monoclinic Mg₂Cd₄S₄TeSe (space group Cm, no. 8) by HSE06 hybrid DFT → E_form -0.93 eV atom⁻¹
CoCuAl (space group P21/m), neutral Cu-on-Co antisite, 24-atom cell by rMS-RPBEl → near-Fermi-level density of states (DOS, window half-width ≈ 0.4 eV) 0.469 states/eV per atom, spin polarization near the Fermi level -40.56 %, M_tot per cell 10.82 μ_B, largest atomic spin magnetic moment 1.666 μ_B